Simulation summary

According to PBEsol, Sr2Cu3Ge in R-3m (on the lattice of Sr2Pd3Ge) has a product of resistivity and electron mean free path along the c direction of 10.88 10⁻¹⁶ Ω m².
According to PBEsol, IrCu in P4mm has a mean atomic volume of 12.9 Å³/atom.
According to HSE06, Heusler MnPd2In ((001) biaxial strain, ε = +1.5%) (remark: without LO-TO splitting) has a highest optical phonon frequency at Γ of 185 cm^-1.
At the LDA level, Cd2Zn3Se5 in R3m (remark: doubtful: it includes the strain energy of another functional's geometry) shows a formation enthalpy of -0.58 eV/atom.
At the LDA level, Na3Mg2BiO6 in C2/m (remark: doubtful) shows a reciprocal of the direction-averaged inverse hole effective mass of 3.385 mₑ.
According to PET-OMat-S (machine-learned potential), NaLi2Lu3S6 in C2/m has a GH of 30.96 GPa, an isotropic Young's modulus in the Voigt–Reuss–Hill (VRH) scheme of 77.37 GPa, a highest Γ-point phonon frequency of the simulation cell of 290.8 cm^-1, a LiLuS2–NaLuS2 mixing energy (R-3m endmembers as reference) of 9.982 meV atom⁻¹, a νH of 0.250 and a polycrystalline longitudinal elastic wave velocity vl of 4.257 km/s.
At the PBEsol level, Ca8Cu3Ag in P422 shows a GH of 14.21 GPa, an isotropic Young's modulus in the Voigt–Reuss–Hill (VRH) scheme of 37.12 GPa, a stiffness matrix element C11 of 55.36 GPa, a stiffness matrix element C12 of 21.30 GPa, a stiffness matrix element C13 of 22.12 GPa and a stiffness matrix element C33 of 46.60 GPa.
According to r2SCAN+D3(BJ), ZrP2O6F2 in P-3m1 ((0001) biaxial strain, ε = +1%) (remark: doubtful) has a unit-cell parameter c of 5.683 Å and a perpendicular strain ε⊥ along the (0001) normal of -2.170 %.